{"formula": "Zn2MnNbO6", "sg": "P1", "xc": "HSE06", "calculated band gap [eV]": 2.63}
{"formula": "IrPt2Se6", "sg": "C2/m", "xc": "r2SCAN+rVV10", "abs. cross section per particle volume (small sphere in water, 400–700 nm) [μm²/μm³]": 12, "abs. cross section per particle volume (small sphere in water, 700–1350 nm) [μm²/μm³]": 5.3}
{"formula": "C2H8N4O6Zn", "sg": "P-1", "xc": "r2SCAN+rVV10", "band-gap shift per unit pressure [meV/GPa]": -23.1, "calculated ∂E_g/∂(ln V) [eV]": 0.42, "calculated dE_g^dir/d ln V [eV]": 0.95, "bulk modulus (K) [GPa]": 18.3}
{"formula": "Ag3GeO4", "sg": "P-43n", "xc": "r²SCAN", "lightness in the CIE L*a*b* color space": 43, "a* value": 2, "yellowness (b*)": -2, "C* (CIELAB color)": 3}